First-principles data

With HSE06, we obtain for the Si_Hf–Vac_O pair in ferroelectric orthorhombic HfO2 (charge -3, spin 1/2, on the O site with 3 Hf at a mean 2.10 Å, about C1 symmetry, nucleus: Hf with 6 O at 2.08 to 2.76 Å and 1 Si at 2.59 Å, 2.59 Å from the atom with the most spin) (remark: the electron may be partly the host's own) a ∫(ρ↑ − ρ↓) dV over the atom's Voronoi cell of 0.216 electrons, a spin-up minus spin-down s occupation in the atom's PAW sphere of 0.001 electrons, a local p-channel spin population (PAW-sphere projection) of 0.002 electrons and a d-orbital spin population in the atom's PAW sphere of 0.163 electrons.

Calculations on SiH2I2 adsorbed on Si-terminated MnP-type RhSi(011) (axes b < a < c) precovered with 4.4 CH2CHCH2 per nm² (in-plane cell area 1.58 nm²) with r2SCAN+rVV10//rev-vdW-DF2 (remark: the same calculation in rev-vdW-DF2 missed its lab check on clean surfaces) yield an E_ads (negative if bound) of -0.51 eV.

Calculations on an ordered monolayer of the phosphonic acid C4H11O3P (R-PO(OH)2 → RPO3H* + ½ H2, R = butyl) on clean rhodium (111) surface (surface density 4.6 molecules per nm², 2 in each cell) with rev-vdW-DF2 (remark: this kind of calculation missed its lab check) yield a monolayer thickness (top atom of the uncoated surface to top atom of the molecules, excluding H) of 7.6 Å.

With HSE06, we obtain for Fe on La's site in hexagonal La2O3 [P-3m1] (charge +2, spin 7/2, about Cs symmetry, nucleus: O with 1 Fe at 1.91 Å and 3 La at 2.61 to 2.85 Å, 1.91 Å from the atom with the most spin) an isotropic part of the ¹⁷O hyperfine tensor of -13.0 MHz, an anisotropic part b of the ¹⁷O hyperfine interaction (A∥ = a_iso + 2b) of 2.13 MHz, an electric quadrupole interaction constant eQV_zz/h of O-17 of 0.33 MHz, an asymmetry of the EFG tensor of 0.07, a ∫(ρ↑ − ρ↓) dV over the atom's Voronoi cell of 0.432 electrons and a spin-up minus spin-down s occupation in the atom's PAW sphere of 0.013 electrons.

Calculations on a C atom (in C6H18BiClSbSi2; bonded to 3 H and Si; one of 6 alike) of the adsorbed product of the step O-BiCl2* + Sb(SiMe3)3 → O-BiCl(Sb(SiMe3)2)* + SiMe3Cl (earlier: BiCl3 binds at O-H and loses Cl as HCl) on α-cristobalite SiO2(101) with 4.9 single silanols per nm² (coverage 0.61 per nm²) with HSE06 ΔSCF on r2SCAN+rVV10 geometries (remark: its lab check passed, but had no case like this; the product may have lower forms; less sure, as electrons probably drifted into a level that the hole pulls down) yield a binding energy Eb of the carbon 1s level with respect to the vacuum level of the surface without adsorbates (calibrated to one measured line) of 289.46 eV.

Calculations on Nb_3 on hydroxylated α-Al2O3(0001) (15.3 bridging OH nm⁻²) (not reacted with the substrate) with PBEsol (remark: the same calculation in r2SCAN+rVV10 missed its lab check; may include a change of the surface itself; rests on an intact structure that is metastable against reacting with the surface) yield an energy of the heaped or upright form relative to the flat-lying form of -0.25 eV.

Calculations on the band of the skeletal bend at B bonded to two F and Mo (the lower in wavenumber of 2 such; one mode per cell) at the reacting site before the step F* + BF2* → BF3 (earlier: BF3 dissociates at its bond to F) on pristine Mo(110) (in-plane cell area of 1.1 nm²) with r2SCAN+rVV10 yield a proportion of the band due to the named motion of 75 %.

Calculations on O vacancy with added N near the amorphous HfO2/amorphous In3GaZn2O8 interface (0.5 Å deep in a-In3GaZn2O8, measured from interface 1) with HSE06 (remark: one site in one model; the passivant doesn't stay bonded at the defect) yield a net spin magnetic moment in charge state +5 of 0.00 Bohr magnetons, a d_min of the N atom (bond to O, q = +5) of 1.229 Å and an IAO atomic charge of N for the defect in charge state +5 of 0.32 e.